Simulation summary

AlCY in No. 63 was studied in r²SCAN, where its energy of formation equals -0.6 eV/atom.

Within HSE06, Pt4S3Se in No. 221 (remark: doubtful: it includes the strain energy of another functional's geometry) is found to have an energy of formation of 0.0 eV/atom.

hafnium dodecaboride in No. 225 was studied in r2SCAN+rVV10 (remark: doubtful: it includes the strain energy of another functional's geometry), where its energy of formation equals -0.2 eV/atom.

cubic Y2O3 in Ia-3 was studied in r²SCAN, where its energy of formation equals -3.9 eV/atom. Experiment gives Y2O3 (Ia-3) a formation enthalpy of -1905 kJ/mol (cubic, 298 K).

Within PET-OMat-S (machine-learned potential), Ca4PdPt2 in No. 166 is found to have an energy of formation of -0.8 eV/atom.

Fe5Al8 in I-43m was studied in SCAN (remark: doubtful: it includes the strain energy of another functional's geometry), where its energy of formation equals -0.3 eV/atom.

Within SevenNet-0 (machine-learned potential), AlN3Ti4 in No. 194 is found to have an energy of formation of -1.5 eV/atom.

CoNi2Pt3 in No. 12 was studied in SevenNet-l3i5 (machine-learned potential), where its energy of formation equals -0.1 eV/atom.

Within TM, Ti2CrZn in P4/mmm (remark: doubtful: it includes the strain energy of another functional's geometry) is found to have an energy of formation of -0.1 eV/atom.

F6SrTe in No. 12 was studied in PET-MAD-S 1.6 (machine-learned potential), where its energy of formation equals -2.9 eV/atom.

Within r²SCAN, SSe3SnV in No. 6 (remark: doubtful: it includes the strain energy of another functional's geometry) is found to have an energy of formation of -0.6 eV/atom.

AgCu in No. 166 was studied in r2SCAN+rVV10, where its energy of formation equals 0.1 eV/atom.